Computed values

When an F atom (bonded to Si of the surface; one of 2 alike) of reacted NF3 (split into FNO (with O from the slab, with no bond to the surface) and 2 × F (on Si)) on SiO2 (amorphous, 4.1 surface OH per nm²) (adsorbed at an areal density of 0.69/nm²) is calculated with HSE06 ΔSCF on r2SCAN+rVV10 geometries (remark: its lab check passed, but had no case like this; one small patch, and a learned potential made the glass; the surface is metastable, as it has a lower form; other products may be lower), the EB(F 1s) (adsorbate-free surface E_vac = 0, calibrated to one experimental line) is 692.73 eV.
We ran DFT-PBEsol on 12.5 cat.% Gd + 6.25 cat.% Ge co-doped tetragonal Hf0.5Zr0.5O2 (P42/nmc) with compensating O vacancies on 3.12% of O sites (σ = 0, single SQS configuration, Hf13Zr13Gd4Ge2O62) (remark: the same calculation in r2SCAN+rVV10 missed its lab check) and found that its mean static dielectric constant at fixed strain is 37.5, its lowest principal static κ at fixed strain is 33.0, its intermediate principal component of the static permittivity tensor (clamped) is 37.6 and its largest principal static dielectric constant at fixed strain is 41.8.
We ran r2SCAN+rVV10 on the etch step (*N)2(*NH)Ge(NH2) + HF(g) + H2O(g) → (*N)2(*NH)GeF + H2O(g) + NH3(g) (HF replacing NH2, with H2O as the proton's relay; Ge in place of the reacting Si atom) on β-Si3N4(0001) slab capped with 6.0 NH2/nm² and 6.0 NH/nm² (simulation cell of 1.50 nm²) and found that its pre-reaction highest occupied energy level of the slab with respect to vacuum is -4.27 eV, its slab LUMO energy vs. vacuum before the reaction step is -0.57 eV, its highest occupied eigenvalue of the reacted slab, referenced to the vacuum level, with no gas-phase products present is -4.49 eV and its slab LUMO energy vs. vacuum after reaction, with any gas-phase product removed is -0.60 eV.
We ran optB88-vdW on rev-vdW-DF2 geometries on an ordered monolayer of the amine C4H11N (R-NH2 → RNH2*, R = butyl) on bare Co(0001) substrate (remark: not checked against measurements; a small difference, which magnifies errors) and found that its grafting energy per additional molecule between grafting densities of 3.81 and 4.76 nm⁻² (negative = favourable) is -1.0 eV and its grafting energy per additional molecule between grafting densities of 4.76 and 5.44 nm⁻² (negative = favourable) is -0.7 eV.
When an O atom (bonded to 1 In, 1 Ga and 1 Zn; 2.85 Å from the defect) at an O vacancy holding one H (charge +1; as H on metal; the missing O was bonded to 3 In and 1 Ga; nearest metals In at 2.1 Å, In at 2.2 Å, Ga at 2.3 Å, In at 2.3 Å and Ga at 3.3 Å) in amorphous InGaZnO4 is calculated with DFT-r2SCAN (remark: such values missed their lab check; a learned potential made the glass), the nuclear quadrupole coupling constant C_Q of ¹⁷O is 5.78 MHz and the ηQ is 0.29.
When an isolated pair of neutral Co and Ta atoms (lowest electronic state found, head-on collision, by centre-of-mass energy) is calculated with scalar-relativistic MP2 (remark: not checked against measurements), the minimum approach distance at an energy of 300 eV is 0.840 angstrom.
We ran r2SCAN+rVV10//rev-vdW-DF2 on the reaction Al(C2H5)(EtCp)* → Al(C2H5)* + (EtCp)* on Al/Ni-terminated NiAl(110) (remark: this method puts whole depositions too far uphill) and found that its energy of reaction with all species adsorbed separately is -0.25 eV.
When a C atom (in C2H6Al; bonded to 3 H and Al, and to W of the surface) of reacted AlMe2Cl (split into C2H6Al (on W) and Cl (on W)) on adsorbate-free W(110) (adsorbed at an areal density of 0.88/nm²) is calculated with PBEsol ΔSCF on r2SCAN+rVV10 geometries (remark: not checked against measurements; other products may be lower), the C 1s binding energy shift relative to C bonded to 3 H and Al in gas-phase AlMe2Cl, with the work function of the adsorbate-free surface added is -1.58 eV.
We ran ωB97M-V//ωB97X-D3(BJ) on gaseous PH(SiMe3) (name: hydrido(trimethylsilyl)phosphorus) (remark: not checked against measurements) and found that its electron affinity (adiabatic) is 1.67 eV.
When cubic Y4PdGa12 in Im-3m, #229 (r2SCAN-optimized geometry) is calculated with HSE06 + Boltzmann transport with a constant mean free path (remark: the same calculation in r2SCAN missed its lab check), the normal Hall coefficient at 295 K (low field, negative for n-type conduction) is 7.32 ×10⁻¹⁰ m³/C.
When the reaction O-H* + HfCl4 → O-HfCl3* + HCl at a full inhibitor layer of ethanethiol (bound by EtSH + OH* → C2H5S* + H2O; 3.3 per nm²), less one molecule per cell, on a-HfO2 with an OH site density of 6.7 sites/nm² (10 Pa gas pressure, 1.19 nm² cell) is calculated with transition-state theory on rev-vdW-DF2//r2SCAN+rVV10 (remark: not checked against measurements; one patch of a glass that a learned potential made; with estimated vibrations), the log10 of the net rate per site in s⁻¹ at 150 °C, ignoring competing reactions is -2.4, the log10 of the net rate per site in s⁻¹ at 250 °C, ignoring competing reactions is 0.5 and the log10 of the net rate per site in s⁻¹ at 350 °C, ignoring competing reactions is 1.7.
We ran r2SCAN ΔSCF on r2SCAN+rVV10 geometries on bare C54-TiSi2(001) (remark: its lab check passed, but had no case like this; the thin slab distorts; the surface is metastable, as it has a lower form; its calibration, in a metal, may not carry over) and found that its Ti 2p3/2 core-level binding energy of interior atoms in the bulk, relative to EF and calibrated against one experimental line is 453.35 eV.
When the reaction GeH3Cl(g) → GeH3* + Cl* (dissociative adsorption) at the two atoms of one dimer (bare Si and bare Si) on 2×1-reconstructed Si(001) with all other surface sites terminated by Cl (in-plane supercell area of 2.36 nm²) is calculated with r2SCAN+rVV10, the saddle-point distance R(Ge···Si) of the bond formed in the reaction is 3.15 angstrom, the saddle-point distance R(Cl···Si) of the bond formed in the reaction is 2.21 angstrom and the TS bond length of the scissile Ge-Cl bond is 2.45 angstrom.
When an H atom (neighbours Ga at 1.60 Å (which has 3 O); nearest O at 2.59 and 2.65 Å) at an O vacancy holding one H (charge +1; as H on metal; the missing O was bonded to 1 In and 3 Ga; nearest metals Ga at 1.6 Å, Ga at 2.3 Å, In at 2.4 Å, Ga at 2.5 Å and Ga at 3.1 Å) in In-Ga-Zn oxide (amorphous, 1:3:2 metal atomic ratio) is calculated with DFT-r2SCAN (remark: such values missed their lab check, which had only other elements; a learned potential made the glass), the ²H NMR quadrupolar coupling parameter C_Q is 0.069 MHz and the ηQ is 0.02.
When an isolated neutral Li–Co atom pair (pair energy minus the sum of the isolated-atom energies, lowest state found) is calculated with scalar-relativistic ωB97M-V (remark: not checked against measurements), the interaction energy at a separation of 0.7 Å is 60.00 eV, the interaction energy at a separation of 0.8 Å is 35.02 eV, the interaction energy at a separation of 0.9 Å is 20.89 eV, the interaction energy at a separation of 1 Å is 12.94 eV, the interaction energy at a separation of 1.1 Å is 8.119 eV and the interaction energy at a separation of 1.2 Å is 5.271 eV.
When a Ga atom (neighbours O at 1.88, 1.89, 1.99 and 2.23 Å; H at 1.64 Å; nearest metal Zn at 2.93 Å; 1.64 Å from the defect) at an O vacancy holding one H (charge -1; as H on metal; the missing O was bonded to 1 In, 1 Ga and 1 Zn; nearest metals In at 2.2 Å, In at 2.6 Å, Ga at 3.3 Å, Zn at 3.6 Å and Ga at 3.8 Å) in In-Ga-Zn oxide (amorphous, 2:1:1 metal atomic ratio) is calculated with HSE06 ΔSCF on r2SCAN geometries (remark: not checked against measurements; a learned potential made the glass; it may ionize in a larger cell; metals trap two of the electrons, and in HSE06 such forms are almost never as stable as charge +1; includes a lasting rearrangement of the glass; without the cell's charged background, about 0.2 eV higher per unit of positive charge), the core-electron binding energy shift ΔCEBE of Ga 2p from the Ga mean in the defect-free film is -0.51 eV.